| formula | symmetry | case | lab value | method | result |
|---|---|---|---|---|---|
| La2O | P4/mmm | - | - | r2SCAN+rVV10 | calculated density 7.16 g/cm³; E_compound − E_competing phases 30 meV atom⁻¹; E_coh 5.83 eV per atom; density of states at the Fermi level 0.97 per eV per atom |
| orthorhombic HgMg₂ | #62 | - | - | r2SCAN, with independent particles | extinction coefficient k of the film at 193 nm 1.46; index of refraction of the film at 193 nm 0.25 |
| LiNbO2 | P63/mmc | - | - | HSE06 | theoretical electronic band gap 2.40 eV |
| orthorhombic PdTl₂Se₂ | #55 | - | - | r2SCAN+rVV10 | total magnetic moment per atom 0.00 μ_B/atom |
| tetragonal Al₂BeSiN₄ | #121 | - | - | an independent-particle absorption spectrum (r2SCAN+rVV10, shifted to HSE06's gap) | theoretical absorption onset relative to the band gap 1.37 eV; birefringence value (Δn) at λ = 589 nm 0.003; refractive index n (λ = 589 nm) 2.05 |
| orthorhombic ScGdO₃ | - | - | - | r2SCAN+rVV10 | bulk modulus B_0 182 GPa |
| tetragonal Ir₂NbTi₃ | #99 | - | - | r2SCAN | enthalpy of formation -0.68 eV per atom |
| hexagonal Co₁₂Ti₂P₇ | #174 | (202̄1) slab | - | r2SCAN | γ_surf 2.05 J/m² |
| SrTi4O9 | Pmmn | - | - | G₀W₀@r2SCAN | onset energy of fast electron-initiated impact ionization (G0W0) 8.08 eV; onset energy of fast impact ionization for holes (G0W0) 15.2 eV; hot-electron lifetime 15 eV above the conduction band edge (G0W0) 0.77 fs; theoretical G₀W₀ bandgap E_g entering the impact ionisation rates 4.83 eV |
| tetragonal Ga₃CuAs₂Se₂ | #115 | - | - | r2SCANh | total magnetic moment per atom 0.00 μ_B/atom |
| triclinic Ti₅Fe₁₁O₂₄ | #1 | - | - | r2SCAN+U | enthalpy of formation -2.24 eV per atom |
| CaCu5-type Pt₅Sr | - | (112̄1) slab | - | r2SCAN+rVV10 | γ_surf 1.91 J/m² |
| rhombohedral CaGaTiP₃O₁₂ | #161 | - | - | r2SCAN+U | average volume per atom 12.6 Å³/atom |
| monoclinic ZnTlAsO₄ | #4 | - | - | r2SCAN | theoretical electronic band gap 3.77 eV |
| Pr3Mo2N6 | I4/mmm | (110) surface | - | r2SCAN | vacuum work function 3.98 eV |
| Al5As3Se3 | Pmm2 | - | - | r2SCANh | total magnetic moment per atom 0.00 μ_B/atom |
| tetragonal Ni₄CaP₂ | #136 | - | - | r2SCAN | enthalpy of formation -0.72 eV per atom |
| rhombohedral TiNiF₆ | #148 | - | - | r2SCAN | theoretical electronic band gap 2.83 eV |
| KLa5Te8 | I-4 | - | - | HSE06 | lattice thermal conductivity along the most conductive direction at 300 K from the Boltzmann transport equation with HSE06 1.15 W/m-K |
| chalcopyrite GaLiTe₂ | - | - | - | r2SCAN+rVV10 | κ_L along a at 300 K (BTE, r2SCAN) 5.33 W/m-K; lattice contribution to the thermal conductivity along b at 300 K (Boltzmann transport, r2SCAN meta-GGA) 5.33 W/m-K; phonon thermal conductivity along the c axis at 300 K from r2SCAN Boltzmann transport calculations 7.26 W/m-K; phonon mean free path at 50% cumulative lattice thermal conductivity at 300 K (BTE, r2SCAN) 105.8 nm; κ_L (avg., isotopically pure, 300 K, r2SCAN-BTE) 6.16 W/m-K; τ_4ph⁻¹/τ_tot⁻¹ for heat-carrying modes (r2SCAN-BTE, T = 300 K) 19.5 % |
| orthorhombic Cs₂P₂S₆ | #71 | - | - | HSE06 | theoretical minimum direct band gap 2.93 eV |
| gamma-CuBr | #216 | - | electronic permittivity 4.4 | r2SCAN | ε_elec from r2SCAN 5.11 |
| ZnCrF6 | R-3 | - | - | r2SCAN+U | average volume per atom 11.9 Å³/atom |
| monoclinic ZnMgPN₃ | #9 | - | - | r2SCAN+rVV10 | shear modulus 97 GPa; elastic modulus 247 GPa |